First-principles data

FeCoPI (Pmm2), sheet, 3 layers by r2SCAN+rVV10 => cleavage energy E_cl 0.63 J m-2
BaPd3Ga4 (P4/mmm), neutral Ba vacancy, 32-atom cell, from the pure elements by PBEsol => ΔE_f 3.64 eV
ZrNbRuC (P-6m2), (11-20) surface, 6.2 Å film by PBEsol => surface energy σ 2.39 J m-2
Bi2Pt2O7 pyrochlore, arsenic replacing bismuth, 1/8 substitution by r2SCAN => substitution energy E_sub 0.64 eV
Ta8Ru (I4/mmm), (110) surface, 13.8 Å film by r2SCAN+SOC => WF 4.88 eV
Al2 Au2 La1 Zn1 (P-3m1) by SevenNet-l3i5 (machine-learned potential) => ΔE_f -0.57 eV atom⁻¹
TaTi2SiC4 (P3m1) by HSE06 => calculated energy gap 0.00 eV
Mn2 Ru1 Sn1 (F-43m) by r2SCAN => net magnetization 1.93 μ_B/atom
Ag2 Sr1 Zn2 (P4/nmm), (100) face, 8.9 Å thick film by HISS => calculated energy gap 0.00 eV
LaBrI2 (P21/m), (010) surface, 11.4 Å film by r2SCAN => surface energy σ 0.29 J m-2
CuAgCdGeS2Se2 (C2) by PET-OMat-S (machine-learned potential) => energy relative to the composition-weighted average of Cu2CdGeS2Se2 and Ag2CdGeS2Se2 in their Fmm2 forms 1.364 meV per atom
CaRuCoAs2 (I-4m2), (100) surface, 4.0 Å film by HSE06 => net magnetization 0.20 μ_B/atom